Computed values

Task: estimate the DFT (r2SCAN) result for MgZnGeO4 (P4122).
Answer: average QTAIM charge of Mg 1.75 e, average QTAIM charge of Zn 1.34 e, average QTAIM charge of Ge 2.51 e and average QTAIM charge of O -1.40 e

Task: estimate the DFT (r2SCAN) result for CaLaSn6 (P4/mmm).
Answer: average QTAIM charge of Ca 1.33 e, average QTAIM charge of La 1.34 e and average QTAIM charge of Sn -0.45 e